At the HSE06 level, tetragonal B1 Ni2 Rh4 Ti2 in I4/mmm, #139 shows a density of states within about 0.2 eV of the Fermi energy of 0.485 states/eV per atom.

At the PBEsol level, RhCu7 in P-6m2 shows a density of states within about 0.2 eV of the Fermi energy of 0.407 states/eV per atom.

According to PBEsol, hexagonal Ag2 Ta1 in P6422, #181 has a density of states within about 0.2 eV of the Fermi energy of 0.637 states/eV per atom.

According to LDA, rhombohedral Ga1 Ni1 Ru2 Zr4 in R-3m, #166 (under uniaxial strain of +1.6% in the [0001] direction) has a density of states within about 0.2 eV of the Fermi energy of 0.791 states/eV per atom.